Calculated properties

compound	symmetry	theory	result
monoclinic Sc$_2$Mg$_5$Pt$_5$Sn$_3$	C2	DFT (PBE)	density 7.91 g/cm³; energy above competing phases 72 meV/atom; cohesive energy 4.27 eV/atom; states at Fermi level 0.55 per eV per atom
La2SnS	R-3m	DFT (PBE)	volume 30 Å³/atom